HgGeSe3, 2D sheet; r2SCAN meta-GGA; density of states N(E) averaged over approximately EF ± 0.2 eV 0.451 states/eV per atom
TiHfCN in P3m1; DFT (PBEsol); density of states N(E) averaged over approximately EF ± 0.2 eV 0.565 states/eV per atom; average Fermi velocity 3.193 10⁵ m/s; direction-averaged Drude plasma frequency 4.044 eV; ab-plane unscreened plasma frequency 3.692 eV; ħω_p,c 4.670 eV; direction-averaged resistivity scaling figure of merit (ρ0λ) 11.34 10⁻¹⁶ Ω m²